compound, symmetry, case, functional, remark, isotropic ¹³C hyperfine coupling constant [MHz], dipolar ¹³C hyperfine coupling constant T (A∥ = a_iso + 2T) [MHz]
4H-silicon carbide, No. 186, "B_Si-S_C pair, 4H polytype, charge 0, spin 1/2, on the hexagonal site of C and the hexagonal site of Si, about Cs symmetry, nucleus: C with 4 Si at 1.84 to 1.89 Å, 1.84 Å from the atom with the most spin", HSE, "the cell is far too small for this state; sensitive to the k-mesh; rough, as it's sensitive to the k-mesh", 38.5, -0.59
cubic diamond (carbon), -, "Mg_C-N_C pair, charge 0, spin 1/2, about Cs symmetry, nucleus: C with 4 C at 1.52 to 1.55 Å, 2.29 Å from the atom with the most spin", r2SCAN on HSE06 geometries, in a test radical the isotropic part was over 25% off the all-electron value, 32.4, 5.32